| crystal | space group | system | method | remark | result |
|---|---|---|---|---|---|
| ZrLu2O5 | Cmcm, no. 63 | F_i | r2SCAN | - | F–host binding energy for a single guest atom 1.16 eV; relaxation volume Ω_rel of an interstitial fluorine atom -3.9 Å^3; F-induced change in net cell magnetic moment (one atom added) 1 μB |
| Zr5N2 | C2/c, no. 15 | F_i | r2SCAN | - | F–host binding energy for a single guest atom 4.04 eV; relaxation volume Ω_rel of an interstitial fluorine atom 2.1 Å^3; F-induced change in net cell magnetic moment (one atom added) 0.00 μB |
| half-Heusler ZnNiSb | - | F_i | r2SCAN | - | F–host binding energy for a single guest atom 0.85 eV; relaxation volume Ω_rel of an interstitial fluorine atom 6.8 Å^3; F-induced change in net cell magnetic moment (one atom added) 0.00 μB |
| Ta2Ge | Pnma, no. 62 | F_i | r2SCAN | - | F–host binding energy for a single guest atom 0.84 eV; relaxation volume Ω_rel of an interstitial fluorine atom 9.4 Å^3; F-induced change in net cell magnetic moment (one atom added) 0.00 μB |
| RuNb2B2 | P4/mnc, no. 128 | F_i | r2SCAN | - | F–host binding energy for a single guest atom -0.96 eV; relaxation volume Ω_rel of an interstitial fluorine atom 8.7 Å^3; F-induced change in net cell magnetic moment (one atom added) 0.00 μB |
| Ta6S | P-1, no. 2 | F_i | r2SCAN | - | F–host binding energy for a single guest atom 2.38 eV; relaxation volume Ω_rel of an interstitial fluorine atom 6.4 Å^3; F-induced change in net cell magnetic moment (one atom added) 0.00 μB |
| PbTe3 | P4/mmm, no. 123 | F_i | r2SCAN+rVV10 | - | F–host binding energy for a single guest atom 2.16 eV; relaxation volume Ω_rel of an interstitial fluorine atom 78.0 Å^3; F-induced change in net cell magnetic moment (one atom added) 0.00 μB |
| Zr15N16 | P-1, no. 2 | F_i | r2SCAN | - | F–host binding energy for a single guest atom 1.64 eV; relaxation volume Ω_rel of an interstitial fluorine atom 7.9 Å^3; F-induced change in net cell magnetic moment (one atom added) 0.00 μB |
| Y3InN | Pm-3m | interstitial F | r2SCAN | - | F–host binding energy for a single guest atom 4.04 eV; relaxation volume Ω_rel of an interstitial fluorine atom 7.8 Å^3; F-induced change in net cell magnetic moment (one atom added) 0.00 μB |
| Ta4Nb2C5 | C2/m | interstitial F | r2SCAN | - | F–host binding energy for a single guest atom 2.15 eV; relaxation volume Ω_rel of an interstitial fluorine atom 7.1 Å^3; F-induced change in net cell magnetic moment (one atom added) 0.00 μB |
| hexagonal gadolinium indate | - | F_i | r2SCAN | may include the filling of a band | F–host binding energy for a single guest atom 0.90 eV |
| trinickel boride | Pnma, no. 62 | F_i | PBEsol | - | F–host binding energy for a single guest atom -1.48 eV; relaxation volume Ω_rel of an interstitial fluorine atom 11.1 Å^3; F-induced change in net cell magnetic moment (one atom added) 0.00 μB |
| YTaPt6 | P4/mmm | interstitial F | r2SCAN | - | F–host binding energy for a single guest atom 0.27 eV; relaxation volume Ω_rel of an interstitial fluorine atom 15.9 Å^3; F-induced change in net cell magnetic moment (one atom added) 0.00 μB |
| Zr2Hf3N4 | C2/m, no. 12 | F_i | r2SCAN | - | F–host binding energy for a single guest atom 3.07 eV; relaxation volume Ω_rel of an interstitial fluorine atom 3.6 Å^3; F-induced change in net cell magnetic moment (one atom added) 0.00 μB |